DFT results

Ca6Ir7Al16 [Fm-3m, no. 225] by DFT-r2SCAN → reflectance (λ = 450 nm) 28 %, reflectance (λ = 550 nm) 51 %, reflectance (λ = 633 nm) 55 %, reflectance (λ = 650 nm) 55 %
YIrSn2 [Cmcm, no. 63] by DFT-r2SCAN → Vzz(Y) -7.10 ×10²¹ V/m², EFG asymmetry parameter η at the Y site 0.86, Vzz(Sn) 14.6 ×10²¹ V/m², EFG asymmetry parameter η at the Sn site 0.46
Sr3Ca4Bi4 [Immm, no. 71] by r2SCAN+rVV10 → volume 35.6 A^3/atom
Na2AgCeBr6 [C2, no. 5] by r2SCAN+U → formation energy from the elements -1.69 eV/atom
Fe3Co4 [R-3m, no. 166] by DFT-r2SCAN → closest Fe–Co contact distance 2.43 Å, shortest Co–Co distance 2.44 Å, shortest Fe–Fe distance 2.45 Å
Nb5In [Cmmm, no. 65] by DFT-r2SCAN → elastic stiffness C44 51.1 GPa, elastic stiffness C55 78.9 GPa, elastic stiffness C66 55.6 GPa
IrZnGe [P4/nmm, no. 129] by DFT-r2SCAN → number of 4p electrons per germanium atom in filled states 3.1, mean energy of the filled germanium 4p states measured from the Fermi level -4.21 eV
Li2CoMn3O8 [R-3m, no. 166] by r2SCAN+U → elastic stiffness C11 268 GPa, elastic stiffness C12 80.4 GPa, elastic stiffness C13 60.5 GPa, elastic stiffness C33 195 GPa, elastic stiffness C44 48.4 GPa, elastic stiffness C14 13.5 GPa
CsSnSbSe3 [P21/m, no. 11] by r2SCAN+rVV10 → volume 33.8 A^3/atom
MgCo6GaC2 [Fm-3m] by DFT-r2SCAN → logarithmic volume derivative of the magnetic moment 1.42, bulk modulus −V(∂P/∂V) 205 GPa
K2Zr(AsO4)2 [P-3, no. 147] by DFT-r2SCAN → average Bader volume of K 20.7 Å^3, average Bader volume of Zr 10.1 Å^3, average Bader volume of As 7.7 Å^3, average Bader volume of O 17.4 Å^3
RbCeIn2Cl6 [R3, no. 146] by r2SCAN+U → energy above the ground-state hull 54 meV per atom, calculated density 3.11 g/cm^3
YMg2Co [P-1, no. 2] by DFT-r2SCAN → elastic stiffness C11 96.5 GPa, elastic stiffness C12 30.9 GPa, elastic stiffness C13 19.5 GPa, elastic stiffness C22 87.2 GPa, elastic stiffness C23 32.8 GPa, elastic stiffness C33 90.0 GPa
PrCo2B2C [I4/mmm, no. 139] by DFT-r2SCAN → B quadrupolar coupling constant CQ (absolute value) 1.06 MHz, B NQR frequency ν_NQR (highest line) 0.531 MHz, Vzz(C) -1.96 ×10²¹ V/m², EFG asymmetry parameter η at the C site 0.00
RbMnNpS4 [P21/m, no. 11] by r2SCAN+rVV10 → number of 4p electrons per rubidium atom in filled states 6.0, mean energy of the filled rubidium 4p states measured from the Fermi level -10.68 eV, number of 3d electrons per manganese atom in filled states 5.3, mean energy of the filled manganese 3d states measured from the Fermi level -3.15 eV, number of 6d electrons per neptunium atom in filled states 2.3, number of 5f electrons per neptunium atom in filled states 4.0
RbLi2TeCl [I4mm, no. 107] by r2SCAN+rVV10 → energy above the ground-state hull 68 meV per atom, cohesive energy 3.13 eV/atom, calculated density 3.22 g/cm^3, formation energy with SOC -1.548 eV/atom